First-principles data

bare TiN(100), surface Ti atom (bonded to 5 N, and to F of the adsorbate; 0.1 Å above the adsorbate-free surface's top heavy atom; one of 3 alike) beside reacted NF3 (split into N (on N and Ti) and 3 × F (on Ti)), coverage 0.86 per nm² by PBEsol ΔSCF on r2SCAN+rVV10 geometries (remark: its lab check passed, but had no case like this; other products may be lower) → Ti 2p3/2 relative binding energy (substrate line set to zero) 0.84 eV
Cl_O in amorphous In-Ga oxide (In:Ga = 1:2), at the oxygen site whose three bonds to gallium measured 1.86, 1.87 and 2.06 Å before defect formation by hybrid DFT (HSE06) (remark: a learned potential made the glass; not checked against measurements; one site in one model; includes a lasting rearrangement of the glass) → ΔE$_{rxn}$ of O vacancy filling (½Cl$_{2}$ reference, charge 0 → +1, E$_{F}$ = E$_{C}$, negative when favored) -2.34 eV, ΔE$_{rxn}$ of O vacancy filling (½Cl$_{2}$ reference, charge +2 → +1, E$_{F}$ = E$_{C}$, negative when favored) -2.03 eV
amorphous multicomponent oxide with In, Ga and Zn cations in a mole ratio of 2:1:3, In atom (neighbours O at 2.08, 2.09, 2.13, 2.14, 2.33 and 2.64 Å; nearest metal Ga at 3.02 Å; 4.97 Å from the defect) at an O vacancy (charge +1; the missing O was bonded to 1 In and 2 Zn; nearest metals Zn at 1.6 Å, In at 2.0 Å, Zn at 2.5 Å, Zn at 3.3 Å and Zn at 3.4 Å) by DFT (r2SCAN) (remark: a learned potential made the glass; the structure isn't a minimum in HSE06; it may ionize in a larger cell; this form is never the stable one in HSE06) → atomic s spin population ρ$_{s}$ in the PAW sphere 0.003 electrons, p-projected spin density integrated over the atomic PAW sphere 0.001 electrons, net spin of d character in the atom's projector augmented-wave sphere 0.001 electrons
transfer of one H atom from SiH$_{3}$N(C(CH$_{3}$)(NCH(CH$_{3}$)$_{2}$))(CH(CH$_{3}$)$_{2}$)* to the Si-terminated CoSi$_{2}$(111) surface, leaving SiH$_{2}$N(C(CH$_{3}$)(NCH(CH$_{3}$)$_{2}$))(CH(CH$_{3}$)$_{2}$)* by harmonic transition-state theory on rev-vdW-DF2 (remark: this method missed its lab check on barriers) → log₁₀ of the forward rate constant k$_{f}$ (s⁻¹) at 200 °C 7.6, log₁₀ of the forward rate constant k$_{f}$ (s⁻¹) at 300 °C 8.4, log₁₀ of the forward rate constant k$_{f}$ (s⁻¹) at 400 °C 8.9, log10 of the reverse rate constant in s⁻¹ at 300 °C, per site at unit coverages -3.6, log₁₀ of the surface reaction probability per collision from the gas phase at 300 °C -2.7
a vacancy of Te beside a vacancy of Te across the layer in free-standing monolayer 2H-WTe2 by hybrid DFT (HSE06) (remark: not checked against measurements) → binding energy E$_{b}$ (> 0 is attractive) for neutral pair from neutral constituents 1.04 eV
amorphous TiO$_{2}$ network, reaction Ti-O + NH3 → Ti-NH2 + H-O of one molecule with one Ti-O bond, one bond chosen as representative, 1.92 Å long, coordination 6 O at the attacked Ti and 3 Ti at the leaving O, angles to the bond at that O 97° and 155° by rev-vdW-DF2 on r2SCAN+rVV10 geometries (remark: the same calculation in r2SCAN+rVV10 missed its lab check on reaction energies; a learned potential made the glass; other bonds change too; the search is unsure in glasses with a metal; the attacked bond doesn't fully break) → reaction energy ΔE referenced to the isolated molecule and the bare glass, negative if favorable 1.31 eV
the reaction Ni(Me-amd)2* → Ni(CH3NC(CH3)NCH2)(Me-amd)* + H* on Al/Ni-terminated NiAl(110), Me-amd: N,N'-dimethylacetamidinate by harmonic transition-state theory on RPBE//rev-vdW-DF2 → log₁₀ of the forward rate constant k$_{f}$ (s⁻¹) at 200 °C -2.7, log₁₀ of the forward rate constant k$_{f}$ (s⁻¹) at 300 °C -0.1, log₁₀ of the forward rate constant k$_{f}$ (s⁻¹) at 400 °C 1.7, log10 of the reverse rate constant in s⁻¹ at 300 °C, per site at unit coverages 7.5, log₁₀ of the surface reaction probability per collision from the gas phase at 300 °C -13.7
amorphous Si3N4 with 4.3 NH2 and 4.3 NH per nm², reaction N-H* + Ru(EtCp)2 → N-Ru(EtCp)* + EtCpH (Ru(EtCp)2 = bis(ethylcyclopentadienyl)ruthenium) at a full inhibitor layer of acetic acid (bound by AcOH + NH2* → C2H3O2* + NH3; 4.3 per nm²), 1.16 nm² cell by ωB97M-V//r2SCAN+rVV10 (remark: not checked against measurements; its edge-sharing tetrahedra may be unusually reactive; one patch of a glass that a learned potential made; the slab has a lower form) → reaction energy with the products still adsorbed, referenced to the separated reactants 1.47 eV, reaction energy to the fully separated products, referenced to the separated reactants 2.26 eV
Si$_{28}$B$_{6}$P$_{4}$O$_{75}$ glass (a borophosphosilicate with Si, B and P in the atomic proportions 14:3:2), one CH4 molecule, most stable site in a single supercell, center 2.91 Å from the nearest unperturbed host atom, shortest guest–host distance d(H–O) = 2.40 Å by r2SCAN+rVV10 (remark: not checked against measurements; the glass is a bond-switching model) → solution energy (relative to the free gas, negative if bound) -0.29 eV, ΔZPE of dissolution 0.04 eV
Ru in P63/mmc by DFT (r2SCAN) (remark: not checked against measurements) → bulk ballistic conductance per unit area along [11$\bar{2}$0] at 300 K 1.46 ×10¹⁵ S/m²
electron-attachment-induced cleavage of vapor-phase GeH$_{2}$F$_{2}$ into neutral GeH$_{2}$F and the atomic fluorine anion by r2SCAN-D4//ωB97X-D3(BJ) (remark: not checked against measurements) → 0 K thermochemical limit for the reaction 2.16 eV
amorphous multicomponent oxide with In, Ga and Zn cations in a mole ratio of 1:4:1, Ga atom (neighbours O at 1.83, 1.83, 1.84 and 1.87 Å; nearest metal Ga at 3.00 Å; 4.42 Å from the defect) at an O vacancy (charge +1; the missing O was bonded to 1 In and 2 Ga; nearest metals In at 1.2 Å, Ga at 2.6 Å, Ga at 3.1 Å, Ga at 3.3 Å and Zn at 3.4 Å) by DFT (r2SCAN) (remark: not checked against measurements; a learned potential made the glass; this method's Ga and In couplings were 30 to 70% too small in two measured radicals; the isotropic part lacks core polarization; this form is never the stable one in HSE06) → isotropic ⁶⁹Ga hyperfine interaction A$_{iso}$ 29.1 MHz, principal value of A(⁶⁹Ga) with the smallest magnitude 27.9 MHz, intermediate-magnitude principal value of the ⁶⁹Ga hyperfine tensor 28.2 MHz, principal value of A(⁶⁹Ga) with the largest magnitude 31.1 MHz